Simulation summary

Crystal & Symmetry & System & Method & Work function [eV] \\
\hline
BiIn(100) slab & P4/nmm, tetragonal & terminated by a half layer of BiIn over BiIn & r2SCAN+rVV10 & 4.1 \\
Al$_{2}$CaGe$_{2}$(0001) slab & P$\bar{3}$m1, trigonal & terminated by a half layer of Ca over Ge & DFT-r2SCAN & 1.6 \\
TaNi3 & Pmmn & (001) surface, ending in 2 Ni over Ni & DFT-r2SCAN & 4.9 \\
EuPt2 & Fd-3m & (100) surface, ending in Eu over 2 Pt & DFT-r2SCAN & 2.6 \\